HSE predicts that a Sc-on-Sb substitution (ScSb) in SnSb2Te4 (space group R-3m, #166) (on 1 of 8 sublattice sites) (remark: doubtful: it includes the strain energy of another functional's geometry) has a substitution energy of -3.32 eV.
HSE gives Sr4Ta2PN5 (space group P1) (close pair) a computed widest DOS gap near the Fermi level EF of 2.655 eV, a computed E_LUMO − E_HOMO of 2.655 eV and a binding energy Eb of the defect pair (negative for attraction) of -0.644 eV.
GGA-PBEsol predicts that a (11-20) slab of Rb2HfF6 (space group P-3m1, #164) (t_film = 12.2 Å) has a γ_surf of 0.26 J/m2.
PBEsol+D3(BJ) predicts that the (11-20) surface of RbLiSnCl6 (space group P312) (6.5 Å film) has an ionisation energy of 7.00 eV.